Calculated properties

HfF4 (-111) surface, top Hf atom (originally bonded to 6 F) carrying 1 H (the surface has 1 F fewer), periodic surface cell, 1.78 nm² in area
functional: r2SCAN+rVV10
Bader charge of the Hf atom: 2.82 e
distance the Hf atom is displaced outwards: -0.17 angstrom
shortest surface bond of the Hf atom: 2.05 angstrom
number of remaining Hf–surface bonds: 3

gaseous As(NEtMe)2(OH)⁻, doublet, anion of: bis(ethylmethylamino)(hydroxy)arsine
functional: ωB97X-D3(BJ)
remark: the ion is at best metastable
E_ZPE: 6.324 eV

a-InGaZnO4 surface at a coverage of 6.9 OH/nm², loss peak (mostly the antisymmetric deformation of CH3 bonded to Ga) in the infrared difference spectrum (after less before, reacting groups only, field normal to the surface, 20 cm-1 line width) of the step O-GaMe2* + H2O → O-GaMe(OH)* + CH4 (earlier: GaMe3 binds at O-H and loses Me as CH4), computational cell 1.2 nm² in area
functional: r2SCAN+rVV10
remark: not checked against measurements; one small patch, and a learned potential made the glass; the product may have lower forms
IR intensity loss per cell (equivalent single line of the same peak height): 3.2 km/mol

Ga single atom on pristine 1H-phase WSe2 monolayer, free-standing
functional: RPBE on r2SCAN+rVV10 geometries
remark: the same calculation in r2SCAN+rVV10 missed its lab check
depth of the deepest binding site below the free-atom energy (positive if bound): 0.47 eV

amorphous phase of In-Ga-Zn-O with 5:1:6 cation stoichiometry, O atom (bonded to 1 In and 3 Zn; 3.43 Å from the defect) at an O vacancy holding one H (charge +1; as H on metal; the missing O was bonded to 1 In and 2 Zn; nearest metals Zn at 1.9 Å, Zn at 2.0 Å, In at 2.3 Å, Zn at 2.8 Å and Zn at 3.1 Å)
functional: DFT-r2SCAN
remark: not checked against measurements; a learned potential made the glass; includes a lasting rearrangement of the glass; without the cell's charged background, about 0.2 eV higher per unit of positive charge; with the core hole its sign may differ
initial-state O 1s core-level binding energy shift relative to the O average in the defect-free film: -0.18 eV
O 1s binding energy shift in the initial-state approximation, relative to the same atom without the defect: 0.04 eV

α-quartz SiO2 (P3221), pair made of lithium at an interstitial site and hafnium incorporated on the silicon sublattice, charge 0, spin 1/2, about C2 symmetry, nucleus: Li with 4 O at 1.82 to 1.98 Å and 1 Si at 2.57 Å, part of the defect, 2.9 Å from the atom with the most spin
functional: DFT-HSE06
remark: this charge is never the stable one
isotropic hyperfine constant a(⁷Li): 9.69 MHz
⁷Li dipolar hyperfine coupling T (A∥ = a_iso + 2T): 0.68 MHz
⁷Li quadrupolar coupling constant CQ: -0.14 MHz
∫(ρ↑ − ρ↓) dV over the atom's Voronoi cell: 0.007 electrons
local s-channel spin population (PAW-sphere projection): 0.001 electrons

loss of one H atom from adsorbed CH3NCH2 to the surface, forming CH3NCH* and H*, on Al-terminated Ni2Al3(10-11)
functional: r2SCAN+rVV10//rev-vdW-DF2
remark: the same calculation in rev-vdW-DF2 missed its lab check
activation energy from the adsorbed reactant: 0.71 eV
ETS relative to the gas-phase reactant: -1.97 eV

gaseous InMe(SH), name: methyl(sulfanyl)indium
functional: G0W0@ωB97X-D3(BJ)//ωB97X-D3(BJ)
remark: not checked against measurements
vertical ionization energy from occupied level 1 (counted from the HOMO, degenerate levels as one): 7.6 eV
vertical ionization energy from occupied level 2 (counted from the HOMO, degenerate levels as one): 9.4 eV
vertical ionization energy from occupied level 3 (counted from the HOMO, degenerate levels as one): 9.6 eV
vertical ionization energy from occupied level 4 (counted from the HOMO, degenerate levels as one): 10.2 eV
vertical ionization energy from occupied level 5 (counted from the HOMO, degenerate levels as one): 12.0 eV
vertical ionization energy from occupied level 6 (counted from the HOMO, degenerate levels as one): 12.6 eV

amorphous HfO2 with 6.7 × 10¹⁴ OH groups/cm², reaction O-AlCl2* + H2O → O-AlCl(OH)* + HCl (co-reactant's ligand exchange; following O-H* + AlCl3 → O-AlCl2* + HCl; the grafted Al is bonded to one O and one OH of the surface), simulation box cross-sectional area: 1.19 nm2
functional: transition-state theory on HSE06-D3(BJ)//r2SCAN+rVV10
remark: r2SCAN+rVV10 missed its lab check on barriers; a lower path may exist; one patch of a glass that a learned potential made; the barrier may be largely the molecule's release from another site; the products lie above the transition state
log10 of the reaction rate per free site (s⁻¹) from the gas phase at 1 Torr and 100 °C: -2.4
log10 of the reaction rate per free site (s⁻¹) from the gas phase at 1 Torr and 200 °C: -1.4
log10 of the reaction rate per free site (s⁻¹) from the gas phase at 1 Torr and 300 °C: -0.8
log10 of the reaction rate per free site (s⁻¹) from the gas phase at 1 Torr and 400 °C: -0.3
log10 surface reaction rate constant (s⁻¹, from the adsorbed state, 100 °C): -1.4
log10 surface reaction rate constant (s⁻¹, from the adsorbed state, 200 °C): 1.7

a-GaZnO (Ga:Zn = 1:2), 48 Zn atoms, defect-free, melt-quenched sample 7
functional: HSE06 on r2SCAN geometries
remark: such values missed their lab check; a learned potential made the glass
site-averaged absolute value of C_Q for ⁶⁷Zn (all Zn sites): 24.4 MHz
average magnitude of C_Q(⁶⁷Zn) for the 45 Zn atoms bonded to 4 O: 23.4 MHz

the aqueous conversion of [Ni(HO2)(H2O2)(O2)(H2O)3] (octahedral, quartet, ligand bound by 2 O and 1 OH, protonated at O ×2 and coordinated O) to [Ni(HO2)(H2O2)(O2)(H2O)2] (square pyramidal, doublet, ligand bound by 2 O and 1 OH, protonated at O ×2 and coordinated O), balanced by liquid water; ligand, in any protonation state: peroxide
functional: ωB97M-V/SMD//B3LYP-D4 with no outer waters
remark: not checked against measurements; a ligand is largely a radical, so the oxidation state is only formal
ΔG° at 25 °C: 30.4 kJ mol⁻¹

transition state for O diffusion into Ru(0001), most weakly bound O adatom at a coverage of 15.7 atoms/nm² (9 per cell), the rest remaining adsorbed, between its most stable surface site and its most stable subsurface site within 2.15 Å of the surface
functional: rev-vdW-DF2
O local-mode frequency, lower of two normal to the migration path, host frozen: 611 cm⁻¹
O local vibrational mode (LVM) frequency, higher of two normal to the migration path, host frozen: 780 cm⁻¹